Within transition-state theory on ωB97M-V//r2SCAN+rVV10, the reaction [C2H3O2]* + HfCp(OMe)3 → OMe* + [C2H3O2]Hf(C5H5)(OMe)2 (HfCp(OMe)3 = (cyclopentadienyl)trimethoxohafnium) at a full inhibitor layer of acetic acid (bound by AcOH + OH* → C2H3O2* + H2O; 3.4 per nm²) on amorphous SiO2 with 4.1 OH per nm² (1.45 nm² cell, gas at 10 Pa) (remark: not checked against measurements; one patch of a glass that a learned potential made; the slab has a lower form; with estimated vibrations) is found to have a log10 of the net turnover frequency in s⁻¹ at 150 °C, neglecting competing reactions of -3.7, a log10 of the net turnover frequency in s⁻¹ at 250 °C, neglecting competing reactions of -4.0 and a log10 of the net turnover frequency in s⁻¹ at 350 °C, neglecting competing reactions of -4.2.